r2SCAN+rVV10 predicts that LiGaSn₇ [P-43m, cubic] has a theoretical band gap of 0.00 eV.
r2SCAN+U gives NiTeO₄ [P2₁2₁2, orthorhombic] a net moment of 0.00 μB/atom.
HSE06 hybrid DFT gives MgFeMoO4 [Imm2] a theoretical least direct gap of 1.80 eV and a density of 5.23 g/cm³.
DFT (PBEsol) predicts that Re₂MnB [Cmcm, orthorhombic] has a volume of 11.3 Å³/atom.